First-principles data

Formula & Space group & System & Method & Remark & Result \\
\hline
Ti-In-Sn compound Ti$_5$In$_2$Sn & I4/mmm & $\mathrm{In_{Ti}}^{0}$ (next to 4 Sn and 8 Ti), calculated in a cell of 40 atoms & DFT (LDA) & - & mean density of states in a window of roughly ±0.4 eV centred on E$_F$ 1.034 states/eV per atom \\
Ca-Zn-Al compound Ca$_2$Zn$_7$Al & P$\bar{4}$m2 & $\mathrm{Sc_{Ca}}$, 1 out of 8 & HISS & - & mean density of states in a window of roughly ±0.4 eV centred on E$_F$ 0.351 states/eV per atom \\
Zr$_4$SeS & C2/m & - & HISS & doubtful: the average over energy may be far from the value at the Fermi level itself, and can even change the other way & mean density of states in a window of roughly ±0.4 eV centred on E$_F$ 0.370 states/eV per atom \\
MnRuFeAl & R3m & neutral Fe vacancy, 32-atom cell & DFT-HSE06 & - & mean density of states in a window of roughly ±0.4 eV centred on E$_F$ 0.388 states/eV per atom; electron spin polarization in an energy window around E$_F$ -18.53 %; net magnetic moment of the simulation cell (spin only) 14.92 Bohr magnetons; largest atomic spin magnetic moment 3.907 Bohr magnetons \\